Relaxed structures from a DFT study of interstitial O near the interface of amorphous HfO2 on amorphous In3GaZn2O8

They can include metastable forms and reference structures, such as a clean host or a free molecule. Learned potentials proposed many of the starting structures, and made any amorphous part.

A periodic cell (Ga10Hf40In30O161Zn20), relaxed in HSE06:
261
Lattice="11 0 0 0 11 0 0 0 26.6804" pbc="T T T"
O 5.234 3.343 0.021
In 1.744 9.239 0.236
O 4.362 5.842 0.316
O 5.056 10.97 0.508
Ga 0.819 4.069 0.735
O 3.51 8.313 0.716
O 10.488 5.379 0.915
In 9.634 1.826 0.959
Zn 5.028 1.776 1.129
O 0.482 7.733 1.06
O 7.056 5.385 1.431
Zn 6.946 7.48 1.507
O 7.43 9.682 1.469
O 8.92 7.381 1.571
In 9.631 9.409 1.802
O 0.706 10.19 1.841
In 1.863 0.932 1.922
O 0.577 2.587 1.898
O 1.964 5.044 1.928
Zn 5.789 4.08 2.036
In 4.841 9.519 1.993
In 3.665 6.545 2.087
Zn 7.223 0.398 2.363
O 3.52 2.125 2.44
In 8.882 5.286 2.386
Ga 0.765 6.432 2.356
O 9.246 0.4 2.488
O 6.44 2.257 2.467
O 9.15 3.224 2.784
O 5.375 7.631 2.799
O 3.093 10.412 2.926
Zn 3.005 3.813 3.26
O 4.618 4.984 3.324
O 2.127 7.344 3.252
O 10.572 5.896 3.637
O 5.721 10.722 3.573
In 1.551 9.24 3.701
Zn 4.155 0.856 3.872
Zn 7.687 2.488 3.943
O 10.39 9.107 3.882
In 10.969 3.363 4.015
O 0.604 1.295 4.321
O 7.961 5.747 4.309
O 7.737 8.521 4.293
In 9.902 0.092 4.544
In 5.617 6.417 4.641
In 9.439 7.344 4.677
O 1.838 3.967 4.759
O 7.98 0.714 4.929
O 6.883 7.961 5.376
In 6.548 10.027 5.366
O 3.418 1.329 5.531
O 7.059 3.111 5.675
O 9.793 3.734 5.667
O 3.747 6.854 5.695
O 1.83 9.26 5.759
Ga 8.063 4.682 5.865
In 1.471 1.159 6.261
In 2.535 5.215 6.259
O 6.234 5.433 6.358
O 4.67 9.73 6.368
O 10.619 0.021 6.547
Ga 3.325 8.441 6.537
O 9.896 7.921 6.577
In 7.611 1.46 6.939
Zn 5.464 3.575 6.896
Ga 4.189 0.42 6.95
Zn 0.319 9.175 7
O 7.429 10.397 7.212
O 5.539 1.568 7.392
O 3.772 4.212 7.524
O 8.745 5.321 7.487
O 0.96 5.518 7.504
In 10.525 3.975 7.694
O 2.667 0.307 7.939
O 0.807 2.262 7.934
Ga 9.113 7.051 7.954
O 9.048 2.314 8.089
Zn 6.358 6.037 8.162
O 2.796 8.101 8.275
In 10.267 0.569 8.582
O 7.499 7.561 8.741
O 6.304 4.07 8.828
O 0.452 9.76 8.886
Zn 1.442 6.721 8.997
In 7.002 9.671 9.085
O 10.374 7.018 9.302
Zn 5.407 1.331 9.419
Zn 2.105 1.929 9.366
In 2.589 9.787 9.539
In 4.281 4.46 9.557
O 4.985 10.4 9.574
O 7.268 1.252 9.743
O 9.01 10.036 9.742
In 7.99 3.356 9.772
O 10.003 4.232 9.809
O 5.246 6.412 9.823
O 3.964 2.449 9.899
O 2.636 5.651 10.256
Ga 10.475 8.794 10.273
O 10.399 1.193 10.531
O 1.294 8.021 10.725
O 2.293 0.443 10.759
Ga 9.773 5.901 10.793
In 6.978 7.053 10.979
In 3.757 7.179 11.124
O 1.627 2.962 11.191
O 7.981 5.266 11.175
O 6.613 9.069 11.15
In 8.499 0.575 11.261
O 9.133 7.658 11.337
O 3.549 9.141 11.542
Ga 5.138 10.129 11.539
In 10.59 3.023 11.591
O 8.495 2.7 11.786
Zn 0.733 0.377 11.855
In 3.543 1.915 11.929
O 4.026 4.064 12.114
In 2.013 4.78 12.112
O 10.779 9.681 12.095
O 5.406 0.88 12.228
O 10.853 5.229 12.177
O 5.385 6.747 12.542
In 1.305 8.318 12.793
Zn 8.034 4.213 12.916
O 8.039 10.688 13.03
In 9.104 8.791 13.095
O 10.82 1.515 13.167
O 2.579 6.59 13.179
Ga 4.959 5.095 13.274
O 2.615 1.012 13.575
O 5.192 9.855 13.672
O 6.378 4.098 13.805
O 10.684 7.49 13.87
O 1.226 3.935 13.959
Zn 5.859 8.048 13.975
O 7.716 7.742 14.111
Hf 6.354 0.413 14.212
Zn 3.368 10.37 14.335
O 9.186 4.604 14.426
Hf 10.966 5.581 14.381
Zn 9.791 0.74 14.712
Hf 1.191 2.036 14.691
O 2.226 8.772 14.657
O 4.314 5.305 15.013
O 5.213 1.929 15.104
Hf 3.13 7 15.345
O 8.075 0.46 15.391
O 0.496 10.961 15.402
Zn 8.289 6.717 15.577
O 10.444 2.45 15.669
O 4.89 7.979 15.675
Hf 5.82 3.902 15.778
O 1.484 5.918 15.826
O 2.467 2.379 16.236
O 5.865 10.767 16.185
O 10.009 5.955 16.262
O 3.125 10.721 16.293
O 7.485 2.815 16.394
Hf 9.257 3.871 16.444
O 6.955 5.452 16.394
Hf 1.376 9.744 16.679
Hf 4.346 1.214 16.85
O 7.647 7.942 17.07
Hf 5.817 8.937 17.198
Hf 7.792 0.927 17.318
O 4.661 3.4 17.349
O 2.491 7.833 17.268
O 10.804 8.298 17.386
O 0.152 4.123 17.602
Hf 0.655 6.426 17.65
O 9.479 10.696 17.671
Hf 2.031 3.325 17.914
O 9.257 2.09 18.243
O 8.644 4.664 18.225
O 5.951 1.279 18.326
Hf 9.049 8.819 18.344
Hf 7.089 6.028 18.355
O 5.317 7.395 18.432
O 4.505 9.9 18.526
O 7.229 10.033 18.519
O 1.299 10.681 18.479
O 3.373 1.895 18.685
O 2.198 5.193 18.716
O 0.911 2.145 19.128
Hf 10.499 0.576 19.228
O 5.986 4.815 19.333
Hf 10.068 3.686 19.433
Hf 3.633 8.152 19.391
Hf 5.248 3.002 19.451
O 10.704 5.888 19.51
O 8.364 7.196 19.497
O 1.521 7.731 19.753
O 10.028 9.499 20.001
Hf 5.907 10.705 20.027
Hf 2.511 0.687 20.096
O 6.837 2.454 20.513
Hf 1.549 5.791 20.64
O 4.532 1.046 20.729
O 9.848 1.951 20.7
O 8.737 4.509 20.736
O 3.641 6.577 20.675
O 2.734 9.724 20.742
O 5.089 9.036 20.901
O 0.654 0.198 21.003
O 0.505 4.002 21.032
Hf 9.325 6.351 21.134
O 4.315 3.697 21.166
Hf 0.725 9.085 21.19
O 7.336 10.651 21.378
O 2.321 1.933 21.727
O 0.129 6.985 21.885
Hf 7.5 3.501 21.993
Hf 0.335 2.158 22.074
O 8.063 7.622 22.085
Hf 4.405 5.495 22.245
O 6.426 5.223 22.377
O 2.274 5.626 22.543
Hf 3.923 9.139 22.586
Hf 8.24 9.534 22.647
Hf 4.176 2.157 22.662
O 1.989 8.553 22.811
O 10.255 9.41 22.791
O 4.218 0.036 23.117
O 8.871 5.379 23.075
O 6.218 2.365 23.262
O 8.926 2.627 23.26
O 4.838 7.384 23.266
O 0.63 0.687 23.717
O 4.081 4.053 23.669
O 0.446 3.259 23.81
Hf 7.274 6.607 23.772
Hf 1.374 6.867 23.825
O 7.305 8.665 24.247
O 8.647 10.918 24.225
Hf 9.739 4.219 24.537
O 3.26 1.84 24.581
Hf 7.582 1.697 24.652
Hf 10.538 10.26 24.684
O 3.752 9.2 24.835
O 6.156 0.219 24.942
O 10.95 5.918 24.906
O 5.776 5.811 24.988
O 2.846 6.31 25.04
O 0.61 8.519 25.22
Hf 4.143 0.109 25.251
Hf 1.192 1.912 25.255
O 8.033 3.516 25.456
O 8.424 6.25 25.475
Hf 3.87 4.379 25.635
Hf 4.534 7.42 25.59
Hf 7.316 9.905 26.075
O 10.87 0.588 26.182
O 10.592 3.122 26.19
O 9.32 9.161 26.212
O 2.163 3.542 26.253
Zn 6.918 4.85 26.271
Hf 10.047 7.122 26.364
O 2.4 0.306 26.491
O 6.098 8.293 26.547
O 7.989 0.966 26.599

A periodic cell (Ga10Hf40In30O161Zn20, charge -2), relaxed in HSE06:
261
Lattice="11 0 0 0 11 0 0 0 26.6804" pbc="T T T"
O 5.244 3.31 0.012
In 1.877 9.187 0.195
O 4.344 5.767 0.326
O 4.223 0.109 0.545
O 3.639 8.294 0.719
Ga 0.786 4.061 0.771
In 9.591 1.78 0.957
O 10.478 5.446 0.954
Zn 4.873 1.794 1.131
O 0.514 7.779 1.121
O 6.839 9.816 1.351
O 7.006 5.393 1.457
Zn 6.907 7.552 1.509
O 8.885 7.501 1.63
O 0.917 10.344 1.603
In 10.055 9.336 1.815
O 1.923 5.055 1.939
O 0.469 2.632 1.992
Zn 5.73 4.114 2.123
In 3.735 6.559 2.089
In 4.809 9.666 2.072
O 9.351 0.211 2.412
In 8.841 5.364 2.397
Ga 0.762 6.448 2.423
In 1.73 0.956 2.53
O 3.361 2.195 2.514
O 6.002 2.286 2.718
O 9.011 3.258 2.697
O 5.401 7.684 2.878
Zn 7.499 10.748 2.92
O 3.128 10.4 3.19
Zn 2.908 3.896 3.311
O 2.213 7.233 3.309
O 4.548 5.037 3.401
O 10.49 5.985 3.658
Zn 7.589 2.463 3.805
O 5.75 10.662 3.827
Zn 4.536 1.215 3.866
O 10.81 9.042 3.879
In 10.823 3.344 4.001
In 1.876 9.068 4.05
O 8.257 9.267 4.219
O 0.543 1.244 4.33
O 7.884 5.881 4.337
In 9.299 7.522 4.62
In 9.885 10.833 4.624
In 5.604 6.424 4.722
O 8.16 0.893 4.811
O 1.719 3.896 4.829
O 3.422 1.344 5.44
In 6.599 9.664 5.522
O 7.035 3.127 5.569
O 9.74 3.792 5.667
Ga 7.984 4.712 5.866
O 3.723 6.776 5.89
O 6.511 7.729 6.034
O 1.92 9.05 6.081
In 1.484 1.319 6.253
In 2.486 5.139 6.313
O 6.152 5.263 6.419
O 4.668 9.71 6.549
O 10.715 0.014 6.584
O 9.859 7.97 6.552
In 7.649 1.49 6.764
Ga 3.46 8.342 6.809
Ga 4.185 0.445 6.859
Zn 5.455 3.511 6.928
Zn 0.296 9.147 7.1
O 7.555 10.453 7.198
O 5.58 1.516 7.314
O 3.692 4.056 7.535
O 8.702 5.356 7.479
O 0.947 5.546 7.571
In 10.458 4.029 7.69
Zn 6.18 6.698 7.707
O 2.667 0.457 7.883
O 0.769 2.349 7.927
Ga 9.056 7.098 7.92
O 9.003 2.294 8.09
In 10.267 0.572 8.591
O 3.019 8.092 8.611
O 7.531 7.741 8.759
O 6.226 3.639 8.94
O 0.557 9.753 8.959
Zn 1.364 6.665 9.109
In 7.05 9.895 9.13
O 10.308 7.036 9.272
Zn 5.473 1.514 9.352
Zn 2.072 2.092 9.377
In 4.365 4.457 9.493
O 5.355 6.404 9.531
In 2.681 10.03 9.475
O 4.892 10.527 9.609
O 7.274 1.024 9.816
In 8.027 3.343 9.775
O 10.005 4.252 9.811
O 9.113 10.042 9.782
O 3.93 2.477 9.93
O 2.756 5.664 10.242
Ga 10.508 8.776 10.307
O 10.436 1.254 10.523
In 3.855 7.381 10.606
O 2.267 0.551 10.779
Ga 9.772 5.929 10.793
In 7.004 7.084 10.831
O 1.146 7.787 10.817
O 7.97 5.286 11.143
O 6.501 9.068 11.077
O 1.614 3.056 11.18
In 8.598 0.581 11.324
O 9.111 7.673 11.35
O 3.459 9.147 11.524
Ga 5.079 10.18 11.534
In 10.608 3.072 11.637
O 8.501 2.716 11.782
Zn 0.733 0.384 11.87
In 3.542 1.958 11.944
In 2.051 4.864 12.086
O 10.815 9.683 12.118
O 4.007 4.057 12.177
O 10.85 5.251 12.176
O 5.389 0.905 12.279
O 5.28 6.776 12.367
In 1.343 8.308 12.804
Zn 8.084 4.278 12.903
O 8.028 10.642 13.031
In 9.112 8.766 13.12
O 10.785 1.507 13.173
Ga 4.989 5.153 13.211
O 2.25 6.474 13.457
O 2.598 1.008 13.573
O 5.161 9.842 13.63
O 6.416 4.174 13.768
O 1.208 3.898 13.936
O 10.666 7.547 13.936
Zn 5.806 8.015 13.87
O 7.666 7.723 14.087
Hf 6.346 0.388 14.192
Zn 3.364 10.373 14.342
O 9.262 4.637 14.404
Hf 0.08 5.637 14.385
Zn 9.796 0.722 14.742
Hf 1.188 2.042 14.685
O 2.246 8.773 14.687
O 4.359 5.338 14.973
O 5.243 1.941 15.078
O 8.071 0.444 15.389
Hf 3.119 6.968 15.379
O 0.491 10.942 15.4
Zn 8.317 6.725 15.545
O 4.895 7.976 15.634
O 10.443 2.429 15.688
Hf 5.848 3.914 15.732
O 1.535 5.827 15.945
O 5.835 10.747 16.145
O 2.474 2.401 16.221
O 10.048 5.978 16.259
O 3.118 10.749 16.295
O 7.518 2.825 16.357
Hf 9.284 3.899 16.406
O 6.989 5.45 16.372
Hf 1.386 9.738 16.67
Hf 4.358 1.237 16.821
O 7.663 7.941 17.058
Hf 5.82 8.922 17.162
Hf 7.81 0.938 17.31
O 4.701 3.403 17.313
O 2.502 7.84 17.288
O 10.811 8.306 17.401
O 0.139 4.112 17.611
Hf 0.654 6.435 17.69
O 9.49 10.685 17.674
Hf 2.016 3.329 17.906
O 8.649 4.655 18.203
O 5.96 1.272 18.284
O 9.253 2.071 18.254
Hf 7.098 6.019 18.338
O 5.32 7.372 18.395
Hf 9.048 8.81 18.356
O 4.526 9.878 18.512
O 7.239 10.032 18.503
O 1.312 10.678 18.468
O 3.381 1.907 18.667
O 2.208 5.172 18.739
O 0.911 2.136 19.12
Hf 10.512 0.56 19.227
O 6.001 4.798 19.319
Hf 5.265 2.982 19.424
Hf 10.054 3.675 19.423
Hf 3.644 8.142 19.374
O 10.697 5.885 19.508
O 8.363 7.177 19.489
O 1.526 7.709 19.745
O 10.033 9.477 20.027
Hf 5.942 10.686 20.032
Hf 2.53 0.671 20.081
O 6.85 2.397 20.478
Hf 1.559 5.78 20.649
O 4.544 1.023 20.699
O 9.84 1.932 20.692
O 8.723 4.484 20.729
O 3.665 6.582 20.68
O 2.755 9.702 20.728
O 5.125 9.016 20.873
O 0.677 0.18 20.98
O 0.49 4.016 21.008
O 4.351 3.66 21.15
Hf 9.334 6.326 21.142
Hf 0.76 9.071 21.21
O 7.366 10.613 21.393
O 2.327 1.928 21.704
O 0.149 6.96 21.89
Hf 7.502 3.436 21.982
Hf 0.326 2.165 22.052
O 8.114 7.625 22.075
Hf 4.44 5.458 22.229
O 6.459 5.163 22.364
O 2.304 5.58 22.524
Hf 3.991 9.062 22.583
Hf 4.179 2.131 22.651
Hf 8.365 9.542 22.653
O 2.054 8.489 22.81
O 10.378 9.405 22.838
O 4.189 0.001 23.067
O 8.888 5.39 23.064
O 6.213 2.269 23.239
O 4.99 7.301 23.209
O 8.909 2.619 23.263
O 0.455 0.806 23.614
O 4.096 4.014 23.643
O 0.434 3.314 23.784
Hf 7.274 6.599 23.76
Hf 1.386 6.807 23.837
O 7.403 8.661 24.202
O 8.704 10.887 24.261
Hf 9.7 4.22 24.549
O 3.253 1.867 24.605
Hf 7.58 1.631 24.678
O 3.96 9.071 24.749
Hf 10.755 10.26 24.749
O 10.982 5.847 24.932
O 5.801 5.705 24.974
O 2.898 6.255 25.002
O 6.097 0.151 25.103
Hf 4.007 0.042 25.177
Hf 1.121 1.956 25.192
O 0.578 8.335 25.23
O 7.999 3.48 25.443
O 8.467 6.222 25.463
O 1.928 10.747 25.463
Hf 3.856 4.3 25.62
Hf 4.624 7.332 25.598
Hf 7.402 9.852 26.033
O 10.762 0.742 26.143
O 10.576 3.206 26.209
O 2.147 3.493 26.295
Zn 6.881 4.771 26.313
Hf 10.079 7.097 26.343
O 9.413 9.195 26.293
O 6.291 8.096 26.38
O 7.975 0.957 26.585

A periodic cell (Ga10Hf40In30O161Zn20, charge -2), relaxed in HSE06:
261
Lattice="11 0 0 0 11 0 0 0 26.6804" pbc="T T T"
In 1.868 9.188 0.204
O 4.349 5.722 0.322
O 4.228 0.166 0.56
O 3.637 8.285 0.714
Ga 0.804 4.088 0.781
In 9.603 1.801 0.937
O 10.494 5.455 0.952
Zn 4.918 1.877 1.129
O 0.508 7.796 1.157
O 6.82 9.825 1.301
O 7.007 5.353 1.442
Zn 6.906 7.521 1.469
O 8.874 7.492 1.576
O 0.917 10.365 1.597
In 10.052 9.321 1.901
O 0.512 2.655 2.001
O 1.915 5.09 1.974
In 4.817 9.67 2.033
In 3.749 6.543 2.085
O 9.38 0.269 2.396
Zn 5.895 4.178 2.442
In 8.876 5.347 2.352
In 1.766 0.967 2.494
O 3.405 2.217 2.53
Ga 0.761 6.494 2.491
O 6.061 2.305 2.73
O 9.043 3.233 2.705
Zn 7.519 10.793 2.803
O 5.415 7.688 2.855
O 3.17 10.423 3.187
Zn 2.921 3.914 3.308
O 2.252 7.247 3.334
O 4.548 5.073 3.481
O 10.429 6.075 3.677
Zn 7.661 2.4 3.841
O 5.805 10.678 3.789
Zn 4.542 1.18 3.85
O 10.894 9.092 3.916
In 10.863 3.334 4
O 8.373 9.337 3.997
In 1.934 9.087 4.077
O 7.827 5.676 4.221
O 0.61 1.264 4.335
In 9.947 10.859 4.592
In 9.059 7.502 4.677
O 1.745 3.926 4.838
In 5.659 6.505 4.756
O 8.187 0.848 4.889
In 6.732 9.693 5.428
O 3.492 1.306 5.469
O 7.014 3.074 5.597
O 9.749 3.754 5.662
O 7.054 7.72 5.696
Ga 7.995 4.656 5.811
O 3.793 6.805 5.891
O 2.015 9.097 6.116
In 1.546 1.279 6.265
In 2.532 5.166 6.306
O 6.169 5.287 6.378
O 9.889 7.976 6.534
O 4.812 9.638 6.537
O 10.764 0.009 6.577
In 7.65 1.462 6.822
Ga 3.53 8.336 6.849
Ga 4.26 0.369 6.856
Zn 5.432 3.494 6.874
Zn 0.335 9.133 7.052
O 7.562 10.413 7.212
O 5.588 1.515 7.386
O 8.688 5.363 7.433
O 0.961 5.527 7.55
O 3.719 4.077 7.554
In 10.474 4.005 7.678
O 2.746 0.401 7.897
O 0.815 2.324 7.929
Ga 9.067 7.113 7.886
O 9.04 2.285 8.083
Zn 6.48 6.003 8.099
In 10.29 0.551 8.572
O 3.045 8.062 8.629
O 6.337 3.977 8.83
O 7.503 7.602 8.771
O 0.548 9.733 8.946
Zn 1.348 6.633 9.098
In 7.043 9.743 9.093
O 10.309 7.02 9.262
Zn 5.425 1.328 9.388
Zn 2.107 2.061 9.378
In 4.352 4.422 9.546
In 2.661 9.977 9.492
O 4.94 10.41 9.611
O 5.345 6.34 9.731
O 7.276 1.129 9.787
In 8.007 3.285 9.774
O 9.986 4.235 9.792
O 9.08 10.022 9.752
O 4 2.438 9.934
O 2.711 5.624 10.236
Ga 10.504 8.759 10.295
O 10.428 1.219 10.512
In 3.794 7.344 10.648
O 2.291 0.53 10.768
Ga 9.759 5.906 10.782
O 1.187 7.804 10.795
In 6.99 7.064 10.973
O 6.574 9.073 11.119
O 1.633 3.021 11.166
O 7.978 5.27 11.181
In 8.569 0.553 11.29
O 9.132 7.661 11.351
O 3.472 9.135 11.543
In 10.61 3.047 11.613
Ga 5.106 10.124 11.573
O 8.508 2.69 11.786
Zn 0.741 0.374 11.858
In 3.559 1.938 11.959
O 4.023 4.052 12.147
In 2.042 4.83 12.094
O 10.821 9.671 12.093
O 10.854 5.227 12.157
O 5.404 0.877 12.257
O 5.266 6.791 12.446
In 1.341 8.297 12.8
Zn 8.087 4.241 12.917
O 8.06 10.655 13.039
In 9.124 8.768 13.117
O 10.803 1.498 13.159
Ga 4.981 5.141 13.226
O 2.252 6.459 13.439
O 2.61 0.993 13.572
O 5.18 9.834 13.64
O 6.408 4.155 13.769
O 1.213 3.881 13.931
O 10.67 7.536 13.924
Zn 5.814 8.007 13.937
O 7.68 7.699 14.065
Hf 6.355 0.392 14.209
Zn 3.372 10.359 14.35
O 9.272 4.613 14.402
Hf 0.079 5.622 14.377
Zn 9.79 0.712 14.717
Hf 1.187 2.021 14.689
O 2.252 8.763 14.669
O 4.346 5.321 14.981
O 5.242 1.934 15.074
O 8.072 0.439 15.397
Hf 3.111 6.963 15.376
O 0.487 10.926 15.384
Zn 8.322 6.729 15.551
O 10.443 2.411 15.682
Hf 5.849 3.912 15.741
O 4.884 7.97 15.663
O 1.53 5.816 15.93
O 5.83 10.742 16.142
O 2.473 2.393 16.219
O 10.049 5.974 16.244
O 3.112 10.742 16.294
O 7.519 2.823 16.354
Hf 9.292 3.89 16.406
O 6.979 5.459 16.366
Hf 1.378 9.733 16.678
Hf 4.354 1.23 16.826
O 7.664 7.948 17.053
Hf 5.82 8.927 17.182
Hf 7.814 0.942 17.319
O 4.696 3.395 17.309
O 2.476 7.837 17.267
O 10.801 8.305 17.399
O 0.14 4.109 17.601
Hf 0.653 6.434 17.682
O 9.489 10.69 17.68
Hf 2.019 3.329 17.904
O 8.652 4.664 18.19
O 5.962 1.272 18.282
O 9.253 2.081 18.25
Hf 7.101 6.022 18.336
O 5.324 7.383 18.411
Hf 9.048 8.814 18.364
O 4.524 9.889 18.516
O 7.237 10.034 18.507
O 1.305 10.681 18.465
O 3.38 1.902 18.663
O 2.204 5.176 18.729
O 0.911 2.141 19.118
Hf 10.51 0.568 19.233
O 6 4.799 19.302
Hf 5.266 2.984 19.427
Hf 10.056 3.686 19.424
Hf 3.651 8.156 19.402
O 10.699 5.895 19.497
O 8.36 7.182 19.489
O 1.537 7.722 19.748
O 10.032 9.482 20.031
Hf 5.939 10.695 20.04
Hf 2.525 0.68 20.086
O 6.852 2.403 20.477
Hf 1.56 5.789 20.645
O 4.541 1.03 20.7
O 9.839 1.945 20.692
O 8.713 4.494 20.713
O 3.67 6.577 20.668
O 2.752 9.716 20.735
O 5.115 9.024 20.882
O 0.671 0.187 20.98
O 0.486 4.029 21.004
O 4.347 3.669 21.136
Hf 9.333 6.331 21.146
Hf 0.76 9.079 21.219
O 7.37 10.617 21.387
O 2.319 1.94 21.697
O 0.149 6.971 21.882
Hf 7.507 3.445 21.986
Hf 0.32 2.176 22.061
O 8.123 7.63 22.079
Hf 4.444 5.469 22.224
O 6.461 5.173 22.36
O 2.303 5.601 22.517
Hf 4.175 2.14 22.647
Hf 3.988 9.08 22.609
Hf 8.37 9.551 22.653
O 2.054 8.505 22.819
O 10.382 9.41 22.846
O 4.185 0.02 23.075
O 8.889 5.383 23.051
O 6.207 2.286 23.23
O 4.974 7.308 23.216
O 8.901 2.63 23.273
O 0.453 0.815 23.613
O 4.074 4.024 23.614
O 0.429 3.33 23.785
Hf 7.284 6.6 23.777
Hf 1.383 6.815 23.841
O 7.399 8.668 24.189
O 8.696 10.898 24.259
O 3.231 1.883 24.589
Hf 9.694 4.245 24.566
Hf 7.562 1.65 24.69
O 3.979 9.09 24.764
Hf 10.754 10.269 24.761
O 10.993 5.855 24.941
O 5.804 5.7 24.966
O 2.893 6.267 25
O 6.096 0.153 25.095
Hf 4.008 0.07 25.194
Hf 1.117 1.971 25.189
O 0.586 8.344 25.242
O 8.494 6.243 25.438
O 8.01 3.495 25.459
O 1.933 10.753 25.471
Hf 3.85 4.274 25.591
Hf 4.619 7.321 25.591
Hf 7.41 9.853 26.007
O 10.764 0.759 26.135
O 10.587 3.224 26.219
O 2.153 3.49 26.315
Zn 6.761 4.659 26.338
O 9.422 9.216 26.29
Hf 10.079 7.122 26.353
O 6.296 8.082 26.356
O 5.266 3.19 26.466
O 7.973 0.969 26.585
